{"compound": "reaction N2H4* → 2 NH2* on Ir(111) precovered with 1.9 (MeCp) per nm²", "system": "supercell area of 1.61 nm²", "method": "optB88-vdW//rev-vdW-DF2", "remark": "the same calculation in rev-vdW-DF2 missed its lab check on clean surfaces' barriers; the clean surface's cell may differ in width", "change in transition-state energy from the clean surface, with both energies relative to the gas [eV]": 0.52}
{"compound": "WF + F⁻ channel of DEA to gaseous WF₂", "method": "CCSD(T)//ωB97X-D3(BJ)", "remark": "not checked against measurements; a ground state's spin is unsure", "0 K thermochemical limit for the reaction [eV]": 3.05}
{"compound": "phosphorus–xenon neutral-atom pair in isolation", "system": "zero of energy at infinitely separated atoms, lowest electronic state obtained", "method": "scalar-relativistic ωB97M-V", "remark": "not checked against measurements", "interaction energy at a separation of 0.6 Å [eV]": 888.2, "interaction energy at a separation of 0.7 Å [eV]": 540.5, "interaction energy at a separation of 0.8 Å [eV]": 341.7, "interaction energy at a separation of 0.9 Å [eV]": 227.5, "interaction energy at a separation of 1 Å [eV]": 157.3, "interaction energy at a separation of 1.1 Å [eV]": 110.1}
{"compound": "alpha-quartz GeO₂", "space_group": "P3₁21", "system": "P incorporated on the Ge sublattice, charge +1, atom: Ge with 4 O at 1.73 to 1.82 Å, 3.1 Å from the defect", "method": "r2SCAN ΔSCF", "remark": "such values missed their lab check", "Ge 2p core-level binding energy shift from the defect-free crystal [eV]": 1.04, "initial-state contribution to the Ge 2p core-level shift relative to the perfect crystal [eV]": 1.01, "screening contribution to the Ge 2p binding-energy shift with respect to the pristine crystal [eV]": 0.03}
{"compound": "the gas-phase insertion Ti(N(CH3)2)2Cl2 + SiH2 → Ti(N(CH3)2)2(SiH2Cl)Cl", "method": "collision theory for hard spheres 5 Å across", "remark": "not checked against measurements; no saddle was found, and the real rate may be far lower; may be far slower at low pressure", "upper limit to log₁₀ k at 100 °C (high-pressure limit, k in cm³ molecule⁻¹ s⁻¹)": -9.4, "upper limit to log₁₀ k at 200 °C (high-pressure limit, k in cm³ molecule⁻¹ s⁻¹)": -9.3, "upper limit to log₁₀ k at 300 °C (high-pressure limit, k in cm³ molecule⁻¹ s⁻¹)": -9.3, "upper limit to log₁₀ k at 400 °C (high-pressure limit, k in cm³ molecule⁻¹ s⁻¹)": -9.2}
{"compound": "unpassivated silicon (100) in the p(2×2) tilted-dimer structure", "system": "C atom (bonded to 3 F and C; one of 2 alike) of intact adsorbed hexafluoroacetylacetone (enol), θ = 0.85 nm⁻²", "method": "r2SCAN ΔSCF on r2SCAN+rVV10 geometries", "remark": "not checked against measurements; less sure, as electrons probably drifted into a level that the hole pulls down", "C 1s CLS (reference: C in gas-phase Hhfac, bonded to 3 F and C, heavy-neighbour distances 1.32, 1.34, 1.35, 1.54 Å) [eV]": -1.55, "final-state (screening) part of the C 1s shift (relative to C bonded to 3 F and C in gaseous Hhfac, 1.32, 1.34, 1.35 and 1.54 Å from its heavy neighbours) [eV]": -1.36}
{"compound": "wurtzite AlN with B on 16.7% of the cation sites", "system": "(0001) film at +1% biaxial strain, one quasi-random Al40B8N48 cell", "method": "DFT (PBEsol)", "remark": "not checked against measurements", "piezoelectrically stiffened longitudinal sound velocity along the c axis [km s⁻¹]": 10.86}
{"compound": "Au adatom on a free-standing 1H-MoTe₂ monolayer with a V_Te2 column vacancy (top and bottom Te of the same column missing)", "system": "adsorption site, 61-atom periodic sheet", "method": "r2SCAN+rVV10", "HOMO energy relative to the vacuum level on the atom's side [eV]": -4.58, "lowest unoccupied molecular orbital (LUMO) energy with respect to the vacuum on the atom's side of the sheet [eV]": -3.93}